When the W-Mo-Ru-Rh compound W$_2$Mo$_4$RuRh in Pmmm is calculated with PET-OMAD-S (machine-learned potential), the formation energy per atom is 0.03 eV per atom. When MnCoNi4 in Pmm2 is calculated with r2SCAN meta-GGA, the formation energy per atom is -0.07 eV per atom. When the Mn-Fe-Pt compound MnFe$_2$Pt in R$\bar{3}$m is calculated with GGA-PBEsol (remark: not the ground state), the formation energy per atom is 0.16 eV per atom. When the lithium gold silicide LiAuSi$_2$ in P$\bar{6}$m2 is calculated with GGA-PBEsol, the formation energy per atom is 0.58 eV per atom. When RbKLi2Se2 in P4mm is calculated with GGA-PBEsol, the formation energy per atom is -1.21 eV per atom. When Pb2MnTeO6 in Fm-3m is calculated with vdW-DF2 (remark: not the ground state; doubtful), the formation energy per atom is -1.43 eV per atom. When LaLu3Co4Si4 in I4mm is calculated with r2SCAN meta-GGA, the formation energy per atom is -0.67 eV per atom. We ran r2SCAN+D4 on ordered LiAl$_{0.5}$In$_{0.5}$Se$_2$ in I$\bar{4}$ and found that its formation energy per atom is -1.15 eV per atom. We ran optPBE-vdW on PdGeTe$_4$ in P2/m and found that its formation energy per atom is -0.10 eV per atom. We ran DFT-LDA on BiCdCaK$_2$Sb in I2$_1$2$_1$2$_1$ (remark: doubtful: it includes the strain energy of another functional's geometry) and found that its formation energy per atom is -0.61 eV per atom. When the barium aluminum indium germanide BaAlIn$_2$Ge in Imm2 is calculated with HSE06 hybrid DFT, the formation energy per atom is -0.32 eV per atom. We ran PET-OMat-S (machine-learned potential) on the potassium silver antimonide KAg$_2$Sb in Fm$\bar{3}$m and found that its formation energy per atom is 0.03 eV per atom.